Calculated properties

r2SCAN+rVV10 shifted to the HSE06 gap predicts that Tl2CaThTe4 in P2/m has a long-wavelength index of refraction of 2.94, an ε_∞ of 8.64, an index of refraction at 589 nm of 3.46, a double refraction at long wavelengths of 0.146, a 589 nm birefringence of 0.209 and a direct absorption edge (α = 1 μm⁻¹) of 2.20 eV.
r2SCAN+U shifted to the HSE06 gap predicts that Fr2TlCrF6 in Fm-3m has a long-wavelength index of refraction of 1.66, an ε_∞ of 2.74, an index of refraction at 589 nm of 1.67, an Abbe coefficient of 53, a direct absorption edge (α = 1 μm⁻¹) of 6.53 eV and a calculated absorption threshold measured from the band-gap energy of 1.02 eV.
r2SCAN+U shifted to the HSE06 gap predicts that VSnCaF₆ in P3̄1c, #163 has a long-wavelength index of refraction of 1.64, an ε_∞ of 2.68, an index of refraction at 589 nm of 1.67, a double refraction at long wavelengths of 0.016, a 589 nm birefringence of 0.016 and an Abbe coefficient of 24.
r2SCAN shifted to the HSE06 gap gives α-ErLiO₂ a long-wavelength index of refraction of 1.83, an ε_∞ of 3.35, an index of refraction at 589 nm of 1.85, a double refraction at long wavelengths of 0.019, a 589 nm birefringence of 0.021 and an Abbe coefficient of 47.
r2SCAN shifted to the HSE06 gap gives Li3CuNp2Se6 in C2/m a long-wavelength index of refraction of 2.86, an ε_∞ of 8.17, an index of refraction at 589 nm of 1.91, a double refraction at long wavelengths of 0.380, a 589 nm birefringence of 0.913 and a direct absorption edge (α = 1 μm⁻¹) of 1.58 eV.
r2SCAN+rVV10 shifted to the HSE06 gap gives YNa₂RbCl₆ in R3, #146 a long-wavelength index of refraction of 1.62, an ε_∞ of 2.64, an index of refraction at 589 nm of 1.65, a double refraction at long wavelengths of 0.000, a 589 nm birefringence of 0.001 and an Abbe coefficient of 45.
r2SCAN shifted to the HSE06 gap gives MnN in P1̄, #2 a long-wavelength index of refraction of 3.41, an ε_∞ of 11.7, an index of refraction at 589 nm of 4.70, a double refraction at long wavelengths of 0.452, a 589 nm birefringence of 0.875 and a direct absorption edge (α = 1 μm⁻¹) of 1.89 eV.
r2SCAN+rVV10 shifted to the HSE06 gap gives SnRb₂I₂Br₄ in I4/m, #87 a long-wavelength index of refraction of 1.97, an ε_∞ of 3.88, an index of refraction at 589 nm of 2.11, a double refraction at long wavelengths of 0.092, a 589 nm birefringence of 0.174 and a direct absorption edge (α = 1 μm⁻¹) of 2.33 eV.
r2SCAN+rVV10 shifted to the HSE06 gap gives Ba2CaGaTe5 in Cmc21 a long-wavelength index of refraction of 3.16, an ε_∞ of 9.98, an index of refraction at 589 nm of 2.35, a double refraction at long wavelengths of 0.507, a 589 nm birefringence of 0.731 and a direct absorption edge (α = 1 μm⁻¹) of 0.81 eV.
r2SCAN+rVV10 shifted to the HSE06 gap predicts that Tl₅PS₄Br₂ in Amm2, #38 has a long-wavelength index of refraction of 2.45, an ε_∞ of 6.03, an index of refraction at 589 nm of 2.68, a double refraction at long wavelengths of 0.128, a 589 nm birefringence of 0.215 and a direct absorption edge (α = 1 μm⁻¹) of 2.45 eV.
r2SCAN shifted to the HSE06 gap gives HfSc₂S₅ in Cmcm, #63 a long-wavelength index of refraction of 2.56, an ε_∞ of 6.54, an index of refraction at 589 nm of 2.80, a double refraction at long wavelengths of 0.160, a 589 nm birefringence of 0.220 and a direct absorption edge (α = 1 μm⁻¹) of 2.86 eV.
r2SCAN+rVV10 shifted to the HSE06 gap gives CsGaS2-mC16 in C2/c a long-wavelength index of refraction of 1.99, an ε_∞ of 3.96, an index of refraction at 589 nm of 2.05, a double refraction at long wavelengths of 0.109, a 589 nm birefringence of 0.119 and an Abbe coefficient of 24.
r2SCAN+rVV10 shifted to the HSE06 gap gives RhThSb in F4̄3m, #216 a long-wavelength index of refraction of 4.05, an ε_∞ of 16.4, an index of refraction at 589 nm of 5.83, a direct absorption edge (α = 1 μm⁻¹) of 1.66 eV, a calculated absorption threshold measured from the band-gap energy of 0.47 eV and a direct absorption edge (α = 10 μm⁻¹) of 1.77 eV.
r2SCAN shifted to the HSE06 gap gives AuAg₂PS₄ in Fmm2, #42 a long-wavelength index of refraction of 2.56, an ε_∞ of 6.57, an index of refraction at 589 nm of 2.77, a double refraction at long wavelengths of 0.159, a 589 nm birefringence of 0.223 and a direct absorption edge (α = 1 μm⁻¹) of 2.51 eV.
r2SCAN shifted to the HSE06 gap predicts that ZnAg₂BaF₆ in P2₁/c, #14 has a long-wavelength index of refraction of 1.61, an ε_∞ of 2.60, an index of refraction at 589 nm of 1.63, a double refraction at long wavelengths of 0.015, a 589 nm birefringence of 0.017 and an Abbe coefficient of 54.
r2SCAN+rVV10 shifted to the HSE06 gap gives Nb₃SeCl₇ in P3m1, #156 a long-wavelength index of refraction of 2.52, an ε_∞ of 6.37, an index of refraction at 589 nm of 2.34, a double refraction at long wavelengths of 0.371, a 589 nm birefringence of 0.273 and a direct absorption edge (α = 1 μm⁻¹) of 1.66 eV.